Calculated properties

r2SCAN predicts that an In atom (bonded to 5 O; 2.56 Å from the defect) at an O vacancy holding one H (charge -1; as H on metal; the missing O was bonded to 2 In and 1 Ga; nearest metals Ga at 2.1 Å, Ga at 2.3 Å, In at 2.6 Å, In at 2.8 Å and In at 3.5 Å) in InGaZnO₄ in the amorphous state (remark: such values missed their lab check, which had only other elements; a learned potential made the glass; it may ionize in a larger cell; metals trap two of the electrons, and in HSE06 such forms are almost never as stable as charge +1) has a C_Q(¹¹⁵In) of -248 MHz and an EFG asymmetry parameter η of 0.58.